With HSE06 ΔSCF on r2SCAN+rVV10 geometries, we obtain for a surface Ti atom (bonded to 5 O, and to O of the adsorbate; 1.5 Å below the adsorbate-free surface's top heavy atom) beside the adsorbed product of the step O-H* + Ti(OEt)4 → O-Ti(OEt)3* + EtOH on hydroxylated anatase TiO2 (001) facet with 4.7 singly coordinated OH groups per nm² (θ = 0.78 nm⁻²) (remark: its lab check passed, but had no case like this; the real surface's full reconstruction is left out; the product may have lower forms; less sure for a transition metal in a compound) a Ti 2p3/2 chemical shift referenced to the substrate's own Ti 2p3/2 line of -0.17 eV.